Formula	Symmetry	Case	Method	Remark	E<sub>seg</sub> at the site nearest the fault plane, negative for binding [eV]	Minimum segregation energy among sites near the fault, negative if attractive [eV]
Al	Fm-3m	Re on Al's site at the intrinsic stacking fault on (111)	PBEsol on rescaled r²SCAN geometries (VASP)	not checked against measurements; the reference site may not be converged	0.079	-0.096